| Crystal | System | Functional | Remark | Result |
|---|---|---|---|---|
| reaction Ru(Me-amd)2(CO)2(g) + SiH3N(CH3)2(g) → RuSi(s) + 2 CH3NCCH2(g) + CH3NCH2(g) + 2 HCN(g) + 2 CO(g) + 5 H2(g) | Me-amd: N,N'-dimethylacetamidinate | ωB97M-V with measured sublimation enthalpies and rev-vdW-DF2's formation energy of the solid | this method missed its lab check | change in enthalpy on reaction, ΔH, at 298 K 6.89 eV |
| amorphous Si3N4 with 4.3 NH2 and 4.3 NH per nm², carrying the product of N-H* + Ru(EtCp)2 → N-Ru(EtCp)* + EtCpH | H2 adsorbed, 1.16 nm² cell | rev-vdW-DF2//r2SCAN+rVV10 | not checked against measurements; one patch of a glass that a learned potential made; the precursor's own reaction is doubtful; the slab has a lower form | molecular adsorption energy, E(surface + molecule) − E(surface) − E(molecule) -0.09 eV |